compound & symmetry & method & wavenumber of the lowest-lying optical phonon at the Brillouin zone centre (negative if imaginary) [cm⁻¹] \\
\hline
NbTa2 & P-3m1 & PET-OMAD-S (machine-learned potential) & 81.77 \\